[r2SCAN+rVV10] trigonal BaHfS6U (P-31c): number of electrons in occupied 3p states per S atom = 4.6, centroid of the occupied S 3p PDOS (E_VBM = 0) = -1.70 eV